First-principles data

compound & space group & system & theory & result & experimental value \\
\hline
MgZn(SeCN)4 & R3 & - & r2SCAN meta-GGA & ρ_calc 2.69 g/cm3; signed distance to the hull of all other phases (positive above) 424 meV atom⁻¹; E_coh 4.41 eV/atom & - \\
NbP5O15 & C2 & - & r2SCAN meta-GGA & ρ_calc 2.79 g/cm3; signed distance to the hull of all other phases (positive above) 43 meV atom⁻¹; E_coh 5.41 eV/atom & - \\
orthorhombic AlCuRhLa5 & Amm2, #38 & - & GGA-PBE & ρ_calc 6.58 g/cm3; signed distance to the hull of all other phases (positive above) 83 meV atom⁻¹; E_coh 4.52 eV/atom; total density of states (TDOS) at EF 1.13 per eV per atom & - \\
ScNi2P2 & I4/mmm & - & r2SCAN meta-GGA & ρ_calc 5.77 g/cm3; signed distance to the hull of all other phases (positive above) 6 meV atom⁻¹; E_coh 5.03 eV/atom; total density of states (TDOS) at EF 0.28 per eV per atom & - \\
orthorhombic HfGeTe4 & Cmc2_1, #36 & - & rev-vdW-DF2 & ρ_calc 7.16 g/cm3; signed distance to the hull of all other phases (positive above) -4 meV atom⁻¹ & density = 7.35 g/cm³ (orthorhombic, 113 K, X-ray density) \\
infinite-layer FeSrO2 & P4/mmm, #123 & - & r2SCAN+rVV10 & ρ_calc 5.37 g/cm3; signed distance to the hull of all other phases (positive above) 72 meV atom⁻¹; E_coh 5.43 eV/atom & - \\
CsCl3 & R-3m & - & r2SCAN meta-GGA & ρ_calc 3.07 g/cm3; signed distance to the hull of all other phases (positive above) 8 meV atom⁻¹; E_coh 2.39 eV/atom & - \\
tetragonal ZrLu2Sb2 & P4/nmm, #129 & - & GGA-PBEsol & ρ_calc 9.07 g/cm3; total density of states (TDOS) at EF 0.51 per eV per atom & - \\
Ni2PdB & Pnma & no spin & r2SCAN meta-GGA & ρ_calc 9.49 g/cm3; E_coh 5.11 eV/atom; total density of states (TDOS) at EF 0.576 per eV per atom & - \\
cubic Sn3Ca & Pm-3m, #221 & - & r2SCAN meta-GGA & ρ_calc 6.17 g/cm3; signed distance to the hull of all other phases (positive above) 52 meV atom⁻¹; E_coh 3.30 eV/atom; total density of states (TDOS) at EF 0.22 per eV per atom & density = 6.01 g/cm³ (273 K) \\
CdSiP2 & Pna21 & - & r2SCAN+rVV10 & ρ_calc 3.98 g/cm3; signed distance to the hull of all other phases (positive above) -81 meV atom⁻¹; E_coh 3.59 eV/atom & CdSiP2 (chalcopyrite, I-42d): density = 4 g/cm³ \\
orthorhombic TcScB2 & Amm2, #38 & - & GGA-PBE & ρ_calc 6.20 g/cm3; signed distance to the hull of all other phases (positive above) -3 meV atom⁻¹; E_coh 6.54 eV/atom; total density of states (TDOS) at EF 0.02 per eV per atom & - \\
orthorhombic ZrThN2I2 & Pmmn, #59 & - & r2SCAN+rVV10 & ρ_calc 6.60 g/cm3; signed distance to the hull of all other phases (positive above) 25 meV atom⁻¹; E_coh 5.94 eV/atom & - \\
cubic InAuNa2 & F-43m, #216 & - & r2SCAN meta-GGA & ρ_calc 6.94 g/cm3; signed distance to the hull of all other phases (positive above) 48 meV atom⁻¹; E_coh 2.28 eV/atom; total density of states (TDOS) at EF 0.38 per eV per atom & - \\
2H-NbLiS2 & - & - & r2SCAN+rVV10 & ρ_calc 4.34 g/cm3; signed distance to the hull of all other phases (positive above) -66 meV atom⁻¹; E_coh 5.16 eV/atom & - \\
orthorhombic NaLi2B3F12 & Cmcm, #63 & - & r2SCAN meta-GGA & ρ_calc 2.51 g/cm3; signed distance to the hull of all other phases (positive above) 10 meV atom⁻¹; E_coh 5.02 eV/atom & - \\